First-principles data

crystal; system; method; remark; γ_s [J m-2]
(100) surface of polar orthorhombic (Pmn21) HfO2; Δμ_w = -1.0 eV relative to an isolated H2O molecule at 0 K, most stable of the terminations sampled; r2SCAN+rVV10; this method missed its lab check; 1.19
the (-201) surface of β (C2/m) Ga2O3; bare, lowest termination found; r2SCAN+rVV10; not checked against measurements; 1.30
(11-20) surface of hexagonal (P-3m1) La2O3; no adsorbates, lowest of the terminations tested; r2SCAN+rVV10; not checked against measurements; 1.31